Computed values

[HSE] baddeleyite (zirconia), defect pair of a Sc-on-Zr substitution and a Sc-on-Zr substitution, charge -1, spin 1/2, about C1 symmetry, nucleus: O with 2 Zr at 2.02 to 2.13 Å and 1 Sc at 2.06 Å, 2.79 Å from the atom with the most spin (remark: this charge is never the stable one): isotropic ¹⁷O hyperfine coupling a = -4.79 MHz, axial ¹⁷O hyperfine coupling b (A∥ = a + 2b) = -4.31 MHz, quadrupole coupling eQVzz/h of ¹⁷O = 0.55 MHz, field-gradient asymmetry η = 0.22, net spin on the atom (in its Voronoi cell) = 0.023 electrons, net s spin on the atom (in its PAW sphere) = 0.001 electrons
[r2SCAN on HSE06 geometries] InGaZnO4 (P2/m), vanadium (V, which isn't a vacancy) on Ga's site, Ga and Zn ordered in rows, charge 0, spin 1, about Cs symmetry, nucleus: O with 1 Ga at 1.88 Å, 1 V at 1.93 Å and 1 Zn at 2.00 Å, 1.93 Å from the atom with the most spin, mean of 2 alike (remark: in a test radical the isotropic part was over 25% off the all-electron value): isotropic ¹⁷O hyperfine coupling a = 1.02 MHz, axial ¹⁷O hyperfine coupling b (A∥ = a + 2b) = -2.33 MHz
[DD-PBE0 on HSE06 geometries] alpha-quartz GeO2 (P3121), F on O's site next to F on O's site, charge +1, spin 1/2, about C1 symmetry, nucleus: O with 2 Ge at 1.75 Å, 1.75 Å from the atom with the most spin (remark: this charge is never the stable one): isotropic ¹⁷O hyperfine coupling a = -77.2 MHz, axial ¹⁷O hyperfine coupling b (A∥ = a + 2b) = -13.8 MHz, quadrupole coupling eQVzz/h of ¹⁷O = -7.39 MHz, net spin on the atom (in its Voronoi cell) = 0.081 electrons
[DD-PBE0 on HSE06 geometries] α-Al2O3 (R-3c), Na on Al's site, charge 0, spin 1, about C1 symmetry, nucleus: O with 4 Al at 1.87 to 2.04 Å, 2.17 Å from the atom with the most spin: isotropic ¹⁷O hyperfine coupling a = -30.0 MHz, axial ¹⁷O hyperfine coupling b (A∥ = a + 2b) = -24.7 MHz, quadrupole coupling eQVzz/h of ¹⁷O = -5.25 MHz, net spin on the atom (in its Voronoi cell) = 0.290 electrons